Simulation summary

formula, symmetry, case, theory, remark, result
Pd7AgSe2, I4/mmm, "neutral Pd vacancy (12-fold site), 30-atom cell", r²SCAN+D3(BJ)-ATM, -, density of states within about 0.4 eV of the Fermi energy 0.611 states/eV per atom
Hf2ZrIr9, P4/mmm, -, DFT (r2SCAN), -, density of states within about 0.4 eV of the Fermi energy 0.708 states/eV per atom
monoclinic La5YSb6, "C2/m, #12", "neutral Sb vacancy defect (Vac(Sb)) (site 1 of 2), 36-atom host supercell", DFT-PBEsol, -, density of states within about 0.4 eV of the Fermi energy 0.310 states/eV per atom
2H-TaS2, P63/mmc, "Hf substituting for Ta, 4.17% Hf", DFT (LDA), "doubtful: the cells may differ in a second way, such as a distortion that only some of them made, so their differences needn't come from the stated change", density of states within about 0.4 eV of the Fermi energy 0.612 states/eV per atom
cubic Y4IrIn, "F-43m, #216", "substitutional Pd impurity at the Ir site (Pd(Ir)), sublattice concentration 1/4", MS-B86bl, -, density of states within about 0.4 eV of the Fermi energy 0.844 states/eV per atom
tetragonal WPtAl, "I-4m2, #119", -, DFT-PBEsol, -, density of states within about 0.4 eV of the Fermi energy 0.485 states/eV per atom
cubic CaRhCu4, "F-43m, #216", "neutral Ca vacancy defect (Vac(Ca)), 24-atom host supercell", HISS, -, density of states within about 0.4 eV of the Fermi energy 0.276 states/eV per atom
hexagonal W2Cr2CN3, "P-6m2, #187", "substitutional Mo impurity at the W site (Mo(W)), 25% Mo-doped", AM05, -, density of states within about 0.4 eV of the Fermi energy 0.574 states/eV per atom
tetragonal BaAu2GaSi, "P4/nmm, #129", -, r²SCAN+D4, -, density of states within about 0.4 eV of the Fermi energy 0.472 states/eV per atom
orthorhombic Ta2Cr3Mn, "Cmmm, #65", -, DFT (r2SCAN), -, density of states within about 0.4 eV of the Fermi energy 0.739 states/eV per atom
tetragonal Ba10Bi4O3, "I4/mmm, #139", -, vdW-DF3-opt2, -, density of states within about 0.4 eV of the Fermi energy 0.506 states/eV per atom
trigonal Sc3Cu2Zn, "P-3m1, #164", "neutral Zn vacancy defect (Vac(Zn)), 36-atom host supercell", DFT-PBEsol, -, density of states within about 0.4 eV of the Fermi energy 0.902 states/eV per atom
orthorhombic Ca2Ir5B4, "Fmmm, #69", "neutral Ir vacancy defect (Vac(Ir)) (site 1 of 3), 44-atom host supercell", hybrid DFT (HSE06), -, density of states within about 0.4 eV of the Fermi energy 0.148 states/eV per atom
cubic Ta3Mo, "Fm-3m, #225", "neutral Ta vacancy defect (Vac(Ta)) (next to 4 Mo and 4 Ta), 32-atom host supercell", r²SCAN+rVV10, -, density of states within about 0.4 eV of the Fermi energy 0.977 states/eV per atom
orthorhombic Ca3Ag6SnSi5, "Fmm2, #42", -, DFT-PBEsol, -, density of states within about 0.4 eV of the Fermi energy 0.302 states/eV per atom; formation energy referenced to the I4/mmm phases of CaAg2Si2 and CaAg2Sn2 13.14 meV/atom
tetragonal molybdenum hemicarbide, "I4/mcm, #140", -, DFT-PBEsol, -, density of states within about 0.4 eV of the Fermi energy 0.613 states/eV per atom